Crystal & System & Theory & Remark & E$_{seg}$ relative to the same defect in bulk CoSi (negative = bound) [eV] \\
\hline
diffusion of the Si self-interstitial along the coincidence interface of B20 CoSi(001) with bcc Ta(110) & matched at 6:15 surface cells, rotated by 1°, Ta strained by 2.7% and -3.2% & PBEsol & the same calculation in r2SCAN missed its lab check; an idealized interface; not relaxed in its magnetic state; the defect's lowest form includes an antisite, and might come apart; the interface was relaxed in a higher electronic state & -4.64 \\